Calculated properties

compound, space group, functional, result
monoclinic ordered In₀.₇₅Ga₀.₂₅N, Cm, "G₀W₀@r²SCAN, with spin-orbit coupling where it matters, averaged at 300 K, over all directions", mean hole mass by G0W0 1.05 mₑ
Sr5Ga2, C2/c, r2SCAN, energy of formation -0.3 eV per atom
monoclinic NiMgGe₂O₆, C2/c, "r²SCAN+U, with HSE06's ε∞", "highest vibration at Γ, with the longitudinal shift 890 cm⁻¹; largest principal refractive index 1.86"
tetragonal InCuSiTe₄, I4̄, HSE06, calculated band gap 1.8 eV
chalcopyrite cadmium silicon arsenide, I4̄2d, an optimally tuned hybrid (PBE-based), tuned share of exact exchange at short range 25.4 %; spread of the Wannier function that it's tuned on 3.61 Å²
orthorhombic strontium rhodium boride (SrRh₂B₂), Fddd, r2SCAN, energy of formation -0.6 eV per atom
orthorhombic hafnium nickel phosphide (Hf₂Ni₃P₃), Pnma, r2SCAN, bulk modulus 190 GPa
cubic Tl₂SeCl₆, Fm3̄m, "HSEsol, of the electrons alone, at long wavelengths", birefringence 0.000; refractive index 2.087